DFT results

ZnHg4Se2Te3 (I-4m2)
functional: SOGGA
average volume per atom: 30.6 Å3/atom

YCuSnS3 (P2_1/m), (001) in-plane biaxial strain of +1.5%
functional: HSE
average volume per atom: 22.5 Å3/atom

BaRuN3 (C2/m)
functional: PET-OMAD-S (machine-learned potential)
average volume per atom: 19.0 Å3/atom

TiFe4In (F-43m), (111) in-plane biaxial strain of +1.6%
functional: MACE-MPA-0 (machine-learned potential)
average volume per atom: 13.9 Å3/atom

CdClI (Cm), Cm atomic arrangement with 50% mixed pairs
functional: rev-vdW-DF2
average volume per atom: 30.3 Å3/atom

YNiCuZn (R3m), -1% strain applied along the [11-20] axis
functional: r²SCAN
average volume per atom: 16.8 Å3/atom

BeMg2SeTe2 (Imm2), (010) in-plane biaxial strain of -1.2%
functional: PET-OMat-S (machine-learned potential)
average volume per atom: 27.4 Å3/atom

Ba5Ga5Sn (P-6m2), (0001) in-plane biaxial strain of +2.4%
functional: PET-OMAD-S (machine-learned potential)
average volume per atom: 31.0 Å3/atom